* [Co(H2O)6]^2+ + C3H4N2 <=> [Co(C3H4N2)(H2O)5]^2+ + H2O (aqueous), ligand, in any protonation state: imidazole: LC-ωPBE-D3(BJ)/SMD//B3LYP-D4 with no outer waters (remark: the same calculation in ωB97M-V/SMD missed its lab check; the method's mean absolute error on like measurements is 8.8 log units) log stability constant (log₁₀ K) at 25 °C 4.9
* OH-terminated amorphous Ta2O5 (4.7 OH nm⁻²), reaction RuCpEt(CO)2 → Ru(C5H5)Et(CO)* + CO (RuCpEt(CO)2 = dicarbonyl(cyclopentadienyl)(ethyl)ruthenium), 1.27 nm² cell, gas at 10 Pa: transition-state theory on ωB97M-V//r2SCAN+rVV10 (remark: r2SCAN+rVV10 missed its lab check on sticking probabilities; one patch of a glass that a learned potential made; the saddle may be that of another motion; the slab has a lower form; with estimated vibrations) log k (base 10, k in s⁻¹) for the surface reaction from the adsorbed state at 250 °C -4.2
* clean (110) facet of W, reaction C4H9* + H2O → C4H10 + OH* at a full inhibitor layer of butanethiol (bound by BuSH → C4H9* + S* + ½ H2; 2.7 per nm²), 1.48 nm² cell, gas at 10 Pa: transition-state theory on rev-vdW-DF2//r2SCAN+rVV10 (remark: r2SCAN+rVV10 missed its lab check on layers' densities and losses; includes a rearrangement of the surface) Arrhenius activation energy Ea with the adsorbed state as initial state, T = 250 °C 0.82 eV, log k (base 10, k in s⁻¹) for the surface reaction from the adsorbed state at 250 °C 4.9
* gas-phase reaction Ti(NMe2)3(dmae) → Ti(NMe2)3 + dmae, dmae: 2-dimethylaminoethoxo: ωB97M(2)//PBE0-D3(BJ) (remark: not checked against measurements) bond strength as the dissociation enthalpy at T = 298 K 458.2 kJ/mol